Calculated properties

indium substituting for hafnium near the interface of amorphous HfO₂ on amorphous In₂O₃, 5.4 Å deep in the a-HfO₂ layer measured from interface 1, bonded to 7 O by TASK (remark: one site in one model; a metastable level in HSE06; includes a wider rearrangement of the stack; involves a charge at which the stack's own anions bond to each other; the same calculation in HSE06 missed its lab check) => thermodynamic charge-state transition energy (+1/0) measured from the valence band top of amorphous In₂O₃ 0.76 eV